Computed values

- WSb₂O₆ [P2₁/c, no. 14]: r²SCAN, of the electrons alone, at long wavelengths refractive index anisotropy (Δn) 0.203, refractive index n 2.327 [measured: WSb2O6 (tungstibite, P21212): refractive index 2.4 (single crystal, at 589 nm, middle principal value)]
- PbAl₂O₄ [Cm, no. 8]: r²SCAN, of the electrons alone, at long wavelengths refractive index anisotropy (Δn) 0.028, refractive index n 1.926 [measured: PbAl2O4 (phase not stated): refractive index 1.85 (at 589 nm, along c)]
- La₃InO₆ [Cmc2₁, no. 36]: r²SCAN, of the electrons alone, at long wavelengths refractive index anisotropy (Δn) 0.060, refractive index n 2.051
- CeTi₇O₁₆ [Cm, no. 8]: r²SCAN, of the electrons alone, at long wavelengths refractive index anisotropy (Δn) 0.044, refractive index n 2.416
- celestite (SrSO₄): HSE06, of the electrons alone, at long wavelengths refractive index anisotropy (Δn) 0.009, refractive index n 1.608 [measured: size of the birefringence 0.009 (celestite, single crystal, at 589 nm), refractive index 1.622 (celestine)]
- raspite (PbWO4) [P21/c]: r²SCAN, of the electrons alone, at long wavelengths refractive index anisotropy (Δn) 0.051, refractive index n 2.170 [measured: refractive index 2.3 (raspite, at 589 nm); PbWO4 (stolzite, I41/a): size of the birefringence 0.08 (at 589 nm)]
- Ra₃Mo₂O₉ [R3̄c, no. 167]: r²SCAN+U, of the electrons alone, at long wavelengths refractive index anisotropy (Δn) 0.022, refractive index n 2.017
- BiAlO₃ [Pcca, no. 54]: r²SCAN, of the electrons alone, at long wavelengths refractive index anisotropy (Δn) 0.101, refractive index n 2.091
- Ca₂ErTaO₆ [Pc, no. 7]: r²SCAN, of the electrons alone, at long wavelengths refractive index anisotropy (Δn) 0.053, refractive index n 1.988
- DyTaO₄ [C2/c, no. 15]: r²SCAN, of the electrons alone, at long wavelengths refractive index anisotropy (Δn) 0.121, refractive index n 2.079
- Ba₃Ag₂Sc₂O₅Te₂ [I4/mmm, no. 139]: r²SCAN, of the electrons alone, at long wavelengths refractive index anisotropy (Δn) 0.027, refractive index n 2.427
- Sr2ScTaSi2O10 [P-1]: HSE06, of the electrons alone, at long wavelengths refractive index anisotropy (Δn) 0.086, refractive index n 1.815
- M'-YTaO₄: r²SCAN, of the electrons alone, at long wavelengths refractive index anisotropy (Δn) 0.088, refractive index n 2.074
- LaTaO₄ [C2/c, no. 15]: r²SCAN, of the electrons alone, at long wavelengths refractive index anisotropy (Δn) 0.104, refractive index n 2.079
- Ba₃ZnO₄ [R3̄c, no. 167]: r²SCAN, of the electrons alone, at long wavelengths refractive index anisotropy (Δn) 0.037, refractive index n 1.994
- Sc2HfO5 [Cmcm]: r²SCAN, of the electrons alone, at long wavelengths refractive index anisotropy (Δn) 0.040, refractive index n 1.970
- ordered LuGa₀.₅Al₀.₅O₃ [P2₁/c, no. 14]: HSE06, of the electrons alone, at long wavelengths refractive index anisotropy (Δn) 0.029, refractive index n 1.957
- orthorhombic SmAlO₃: HSE06, of the electrons alone, at long wavelengths refractive index anisotropy (Δn) 0.032, refractive index n 1.981
- BaSr2O3 [Immm]: r²SCAN, of the electrons alone, at long wavelengths refractive index anisotropy (Δn) 0.008, refractive index n 1.914
- YAlO3 [R-3c]: r²SCAN, of the electrons alone, at long wavelengths refractive index anisotropy (Δn) 0.047, refractive index n 1.986 [measured: YAlO3 (Pnma): size of the birefringence 0.017 (single crystal, at 589 nm); YAlO3 (perovskite): refractive index 1.94 (emission peak 347 nm)]
- Hf₃GeO₈ [I4̄2m, no. 121]: r²SCAN, of the electrons alone, at long wavelengths refractive index anisotropy (Δn) 0.077, refractive index n 2.128